Simulation summary

crystal	case	functional	remark	result
amorphous 1:3:2 indium-gallium-zinc oxide	Ga atom (bonded to 4 O; 3.38 Å from the defect) at interstitial H (charge +1; as a hydroxyl; nearest metals Ga at 2.3 Å, Zn at 2.4 Å, Ga at 3.3 Å, Zn at 3.3 Å and Zn at 3.4 Å)	LAK on r2SCAN geometries	such values missed their lab check; a learned potential made the glass	quadrupole coupling C_Q of ⁷¹Ga 7.3 MHz
amorphous InGaZnO4 quenched at 3 K/ps	Ga atom (bonded to 4 O; 2.00 Å from the defect) at an O vacancy (charge +2; the missing O was bonded to 2 Ga and 1 Zn; nearest metals Ga at 1.9 Å, Zn at 1.9 Å, Ga at 2.0 Å, Zn at 3.2 Å and Zn at 3.3 Å)	LAK on r2SCAN geometries	such values missed their lab check; a learned potential made the glass; the sign means little, as η is near 1	quadrupole coupling C_Q of ⁷¹Ga -29.6 MHz
amorphous Ga2O3	Ga atom (bonded to 4 O at 1.82 to 1.97 Å), pristine structure from quench run 2	HSE06 on r2SCAN geometries	such values missed their lab check; a learned potential made the glass	quadrupole coupling C_Q of ⁷¹Ga 25.1 MHz
gallium zinc oxide (amorphous, 1 Ga per 1 Zn)	Ga atom (bonded to 4 O; 3.52 Å from the defect) at interstitial H (charge +1; as a hydroxyl; nearest metals Zn at 2.3 Å, Zn at 2.4 Å, Zn at 2.5 Å, Zn at 2.8 Å and Zn at 3.2 Å)	DFT-r2SCAN	such values missed their lab check; a learned potential made the glass	quadrupole coupling C_Q of ⁷¹Ga 12.9 MHz; field-gradient asymmetry η 0.28
amorphous In-Ga-Zn oxide (In:Ga:Zn = 2:1:2)	Ga atom (bonded to 5 O; to 4 O without the defect; 2.40 Å from the defect) at interstitial H (charge -1; as a hydroxyl; nearest metals Ga at 2.4 Å, Zn at 2.4 Å, Zn at 2.6 Å, Zn at 2.7 Å and Zn at 2.9 Å)	LAK on r2SCAN geometries	such values missed their lab check; a learned potential made the glass; metals trap two of the electrons, and in HSE06 such forms are almost never as stable as charge +1; includes a lasting rearrangement of the glass	quadrupole coupling C_Q of ⁷¹Ga 10.6 MHz
indium gallium oxide (amorphous, 3 In per 1 Ga)	Ga atom (bonded to 5 O; 3.93 Å from the defect) at an O vacancy holding one H (charge -1; as H on metal; the missing O was bonded to 3 In and 1 Ga; nearest metals In at 2.0 Å, Ga at 2.1 Å, In at 2.5 Å, In at 3.3 Å and In at 3.6 Å)	DFT-r2SCAN	such values missed their lab check; a learned potential made the glass; it may ionize in a larger cell; metals trap two of the electrons, and in HSE06 such forms are almost never as stable as charge +1; includes a lasting rearrangement of the glass	quadrupole coupling C_Q of ⁷¹Ga -8.1 MHz; field-gradient asymmetry η 0.70
indium gallium oxide (amorphous, 1 In per 2 Ga)	Ga atom (bonded to 4 O; 3.39 Å from the defect) at interstitial H (charge +1; as a hydroxyl; nearest metals Ga at 2.3 Å, In at 2.5 Å, In at 2.5 Å, Ga at 2.7 Å and Ga at 2.9 Å)	LAK on r2SCAN geometries	such values missed their lab check; a learned potential made the glass	quadrupole coupling C_Q of ⁷¹Ga 23.3 MHz
amorphous 2:1:1 indium-gallium-zinc oxide	Ga atom (bonded to 4 O; to 5 O without the defect; 3.64 Å from the defect) at interstitial H (charge -1; as a hydroxyl; nearest metals Ga at 2.4 Å, Ga at 2.7 Å, In at 2.7 Å, Ga at 2.8 Å and Ga at 3.1 Å)	DFT-r2SCAN	such values missed their lab check; a learned potential made the glass; the structure isn't a minimum in HSE06; it may ionize in a larger cell; metals trap two of the electrons, and in HSE06 such forms are almost never as stable as charge +1	quadrupole coupling C_Q of ⁷¹Ga 20.0 MHz; field-gradient asymmetry η 0.41
amorphous 2:2:1 indium-gallium-zinc oxide	Ga atom (bonded to 4 O; 2.29 Å from the defect) at interstitial H (charge -1; as a hydroxyl; nearest metals Ga at 2.3 Å, In at 2.6 Å, In at 2.7 Å, Ga at 2.7 Å and In at 2.9 Å)	LAK on r2SCAN geometries	such values missed their lab check; a learned potential made the glass; the structure isn't a minimum in HSE06; metals trap two of the electrons, and in HSE06 such forms are almost never as stable as charge +1	quadrupole coupling C_Q of ⁷¹Ga -8.5 MHz
indium gallium oxide (amorphous, 1 In per 1 Ga)	Ga atom (bonded to 4 O; 3.50 Å from the defect) at an O vacancy (charge +2; the missing O was bonded to 1 In and 2 Ga; nearest metals Ga at 1.9 Å, In at 2.5 Å, Ga at 2.7 Å, In at 3.4 Å and Ga at 3.5 Å)	HSE06 on r2SCAN geometries	such values missed their lab check; a learned potential made the glass; includes a lasting rearrangement of the glass; the sign means little, as η is near 1	quadrupole coupling C_Q of ⁷¹Ga -12.6 MHz
amorphous 3:2:1 indium-gallium-zinc oxide	Ga atom (bonded to 4 O; to 5 O without the defect; 2.14 Å from the defect) at an O vacancy holding one H (charge +1; as H on metal; the missing O was bonded to 2 In and 2 Ga; nearest metals Ga at 2.1 Å, In at 2.2 Å, In at 2.2 Å, Ga at 2.4 Å and In at 3.5 Å)	DFT-r2SCAN	such values missed their lab check; a learned potential made the glass	quadrupole coupling C_Q of ⁷¹Ga 9.6 MHz; field-gradient asymmetry η 0.70
amorphous 1:2:1 indium-gallium-zinc oxide	Ga atom (bonded to 5 O; 3.77 Å from the defect) at an O vacancy (charge 0; the missing O was bonded to 1 In, 2 Ga and 1 Zn; nearest metals Ga at 1.6 Å, In at 1.7 Å, Ga at 2.5 Å, Zn at 2.6 Å and In at 3.8 Å)	LAK on r2SCAN geometries	such values missed their lab check; a learned potential made the glass	quadrupole coupling C_Q of ⁷¹Ga -13.9 MHz
amorphous In-Ga-Zn oxide (In:Ga:Zn = 1:1:4)	Ga atom (bonded to 4 O; 3.08 Å from the defect) at an O vacancy (charge +2; the missing O was bonded to 1 Ga and 3 Zn; nearest metals Zn at 2.2 Å, Zn at 2.4 Å, Ga at 2.4 Å, Zn at 2.6 Å and Ga at 3.1 Å)	HSE06 on r2SCAN geometries	such values missed their lab check; a learned potential made the glass	quadrupole coupling C_Q of ⁷¹Ga 32.7 MHz
indium gallium oxide (amorphous, 1 In per 5 Ga)	Ga atom (bonded to 5 O; 2.83 Å from the defect) at interstitial H (charge -1; as H on metal; nearest metals Ga at 1.5 Å, Ga at 2.8 Å, Ga at 3.1 Å, Ga at 3.3 Å and In at 3.4 Å)	HSE06 on r2SCAN geometries	such values missed their lab check; a learned potential made the glass; usually not the lowest form at this charge	quadrupole coupling C_Q of ⁷¹Ga 14.1 MHz
amorphous 1:4:1 indium-gallium-zinc oxide	Ga atom (bonded to 5 O at 1.83 to 2.02 Å), pristine structure from quench run 1	HSE06 on r2SCAN geometries	such values missed their lab check; a learned potential made the glass	quadrupole coupling C_Q of ⁷¹Ga -19.5 MHz
amorphous 4:1:1 indium-gallium-zinc oxide	Ga atom (bonded to 5 O at 1.87 to 2.06 Å), pristine structure from quench run 1	r2SCAN with semicore states	such values missed their lab check; a learned potential made the glass	quadrupole coupling C_Q of ⁷¹Ga 13.3 MHz